| Formula | Theory | Band offset CBM(Al0.125Ga0.875As0.8125Sb0.1875) − CBM(In0.25Al0.3125Ga0.4375As) [eV] | Band offset VBM(In0.25Al0.3125Ga0.4375As) − VBM(Al0.125Ga0.875As0.8125Sb0.1875) [eV] | Theoretical E_g(In0.25Al0.3125Ga0.4375As) [eV] | Theoretical E_g(Al0.125Ga0.875As0.8125Sb0.1875) [eV] |
|---|---|---|---|---|---|
| In0.25Al0.3125Ga0.4375As/Al0.125Ga0.875As0.8125Sb0.1875 heterostructure, strained to GaAs0.625Sb0.375 (001) | HSE06 + spin-orbit coupling | -0.047 | -0.283 | 1.248 | 0.918 |